Ti3Ru6AlSi2 (Fddd, #70), (001) face by DFT (r2SCAN) → E_surf 2.61 J/m²
Li2SrGeTe4 (I-42m, #121), (211) face by r²SCAN+rVV10 → E_surf 0.46 J/m²
Th4AgHg (I422, #97), (110) face by r²SCAN+rVV10 → E_surf 1.49 J/m²
BaSc2Te4 (Cmcm, #63), (110) face by DFT (r2SCAN) → E_surf 0.38 J/m²